We ran B2GP-PLYP-D3(BJ)//ωB97X-D3(BJ) on the gas-phase dissociative ionization e⁻ + CuCp(NCMe) → Cu(NCMe)⁺ + Cp + 2 e⁻ (NCMe: acetonitrile) (remark: not checked against measurements) and found that its thermodynamic threshold (T = 0 K) is 9.07 eV.
We ran PBE0-D3(BJ)//ωB97X-D3(BJ) on the gas-phase reaction e + AlH(NH3) → Al(NH3) + H⁺ + 2e (remark: not checked against measurements; a structure keeps a stray imaginary mode) and found that its thermodynamic threshold (T = 0 K) is 16.53 eV.
When the gas-phase dissociative ionization e⁻ + RuCl3(NH2) → RuCl2(NH2)⁺ + Cl + 2 e⁻ is calculated with PBE0-D3(BJ)//ωB97X-D3(BJ) (remark: not checked against measurements), the thermodynamic threshold (T = 0 K) is 11.14 eV.
When the gas-phase dissociative electron attachment e⁻ + SeOF2 → SeOF⁻ + F is calculated with B2GP-PLYP-D3(BJ)//ωB97X-D3(BJ) (remark: not checked against measurements), the thermodynamic threshold (T = 0 K) is 1.92 eV.